Simulation summary

MgCd5S2Se4 [Cm] by PBE0 -> calculated band gap Eg 2.46 eV